At the DFT-r2SCAN level, Ca2SnO4 (calcium orthostannate) [No. 74] shows a K/μ of 2.84, a compressional wave velocity of 6.29 km s⁻¹, a transverse sound velocity of 3.08 km s⁻¹, an average sound velocity of 3.46 km s⁻¹, a Debye temp. of 421 K and a glass limit of κ_lat of 1.2 W m⁻¹ K⁻¹.

At the DFT-r2SCAN level, Zr4Co2AsP [Pm] (remark: metallic, and in good metals electrons carry most of the heat) shows a K/μ of 1.71, a compressional wave velocity of 5.99 km s⁻¹, a transverse sound velocity of 3.43 km s⁻¹, an average sound velocity of 3.81 km s⁻¹, a Debye temp. of 440 K and a glass limit of κ_lat of 1.1 W m⁻¹ K⁻¹.